First-principles data

* In-Ga-Zn oxide (amorphous, 1:1:2 metal atomic ratio), O atom (bonded to 2 In and 1 Ga; 3.17 Å from the defect) at interstitial H (charge -1; as H on metal; nearest metals Zn at 1.7 Å, In at 1.9 Å, Zn at 2.3 Å, Zn at 2.9 Å and Ga at 3.1 Å): r²SCAN (remark: such values missed their lab check; a learned potential made the glass; usually not the lowest form at this charge; includes a lasting rearrangement of the glass) oxygen-17 quadrupolar coupling C_Q 4.04 MHz, electric-field-gradient (EFG) asymmetry η 0.54
* AlCl3 adsorbed on Si(111), with one H on each top Si atom, coverage 0.87 per nm², intact: rev-vdW-DF2//r²SCAN+rVV10 (remark: not checked against measurements; counts from the monomer, though the vapour can be largely dimers) adsorption energy E_ads (negative = exothermic) -0.62 eV
* HfSiO4 (I41/amd, no. 141), point defect P_Si, charge +1, atom: Hf with 8 O at 2.10 to 2.35 Å, 3.0 Å from the defect: r²SCAN ground-state Bader charge of Hf 2.74 e, change in Hf Bader charge relative to the perfect crystal 0.00 e
* amorphous Si3N4 with 4.3 NH2 and 4.3 NH per nm², Si atom (bonded to 3 Cl and Si, and to N of the surface) of intact adsorbed Si2Cl6, coverage 0.86 per nm²: PBEsol ΔSCF on r²SCAN+rVV10 geometries (remark: its lab check passed, but had no case like this; one small patch, and a learned potential made the glass; the surface is metastable, as it has a lower form) Si 2p3/2 XPS binding energy referred to the vacuum level of the surface before adsorption and calibrated to a single measured peak 106.46 eV, Si 2p3/2 chemical shift referenced to the substrate's own Si 2p3/2 line 1.35 eV
* CaCo2Si2 (I4/mmm, no. 139): TASK (remark: not checked against measurements) ballistic conductance per unit area across the (001) plane 0.537 ×10¹⁵ S/m², ballistic conductance per unit area across the (100) plane 0.437 ×10¹⁵ S/m², ballistic conductance per unit area across the (110) plane 0.430 ×10¹⁵ S/m², ballistic conductance per unit area across the (101) plane 0.460 ×10¹⁵ S/m², ballistic conductance per unit area across the (111) plane 0.438 ×10¹⁵ S/m², mean ballistic G/A, averaged over all planes 0.470 ×10¹⁵ S/m²
* tetragonal rutile SnO2, point defect Ga_Sn: r²SCAN with HSE06 band edges + a polaron self-interaction correction (remark: the host's gap may be too narrow; the carriers probably lie mostly on the host's atoms; this method missed its lab check) trap level E_t − E_v (0/-) 0.95 eV, trap depth E_c − E_t (0/-) 1.90 eV
* electron-impact fragmentation of IrH(CO)2 gas into the cation Ir(CO)2⁺ and the atomic anion H⁻: B2GP-PLYP-D3(BJ)//ωB97X-D3(BJ) (remark: not checked against measurements; a ground state's spin is unsure) thermochemical threshold at 0 K 10.78 eV
* clean W(110) surface, tetrakis(dimethylamido)molybdenum adsorbed on a full inhibitor layer of acetic acid (bound by AcOH → C2H3O2* + ½ H2; 7.4 per nm²), less one molecule per cell,, 1.48 nm² cell: optB88-vdW//r²SCAN+rVV10 (remark: not checked against measurements) molecular adsorption energy (negative if bound) -0.60 eV